At the TM level, neutral antisite Si on the vanadium sublattice in V2CSi [P63/mmc, No. 194] (32-atom cell, from the pure elements) (remark: doubtful: it includes the strain energy of another functional's geometry) shows an E_form of 3.19 eV.

According to PET-MAD-S 1.6 (machine-learned potential), a neutral vacancy on the Si sublattice (site 6 of 10) in Sn3GeSi10 [Cm, No. 8] (42-atom cell, from the pure elements) has an E_form of 2.23 eV.